r²SCAN+rVV10 predicts that Fm-3m Ag(100) on Pnma CaH2(001), fit 3 has a shortest interatomic distance across the interface of 1.89 angstrom and an interface dipole barrier of 1.67 eV. r²SCAN+rVV10 predicts that the Ta (111)/BaTe₃ (101) interface, lattice match 2 has a shortest interatomic distance across the interface of 2.83 angstrom and an interface dipole barrier of -0.247 eV. r²SCAN+rVV10 predicts that the CoSi (100)/MnO (100) interface has a shortest interatomic distance across the interface of 1.89 angstrom and an interface dipole barrier of 1.68 eV. r²SCAN+rVV10 predicts that the Zr₂Si (001)/cubic GeTe (100) interface has a shortest interatomic distance across the interface of 2.45 angstrom and an interface dipole barrier of -0.225 eV. r²SCAN+rVV10 predicts that the Y₃TaO₇ (100)/YNiSb (110) interface has a shortest interatomic distance across the interface of 2.22 angstrom. r²SCAN+rVV10 gives the V₅Si₃ (100)/Ag₂BaGeS₄ (001) interface a shortest interatomic distance across the interface of 2.24 angstrom and an interface dipole barrier of -0.843 eV. r²SCAN+rVV10 predicts that the MgCu₂ (111)/BaSe₃ (100) interface has a shortest interatomic distance across the interface of 2.32 angstrom and an interface dipole barrier of -1.10 eV. r²SCAN+rVV10 predicts that the CuNbO₃ (021)/InSb (111)A interface, lattice match 3 has a shortest interatomic distance across the interface of 2.23 angstrom and an interface dipole barrier of 0.707 eV. r²SCAN+rVV10 gives the PbF₂ (110)/trigonal SiO₂ (011̄1) interface a shortest interatomic distance across the interface of 1.61 angstrom. r²SCAN+rVV10 predicts that Pm-3m TmIn3(100) on F-43m LiAlSi(110) has a shortest interatomic distance across the interface of 2.73 angstrom and an interface dipole barrier of -0.0648 eV. r²SCAN+rVV10 gives the Ag (111)/K₂Pt (111) interface a shortest interatomic distance across the interface of 2.63 angstrom and an interface dipole barrier of 3.11 eV. r²SCAN+rVV10 gives Fd-3m YPt2(100) on I4/mmm BaO2(001) a shortest interatomic distance across the interface of 2.07 angstrom and an interface dipole barrier of -0.149 eV.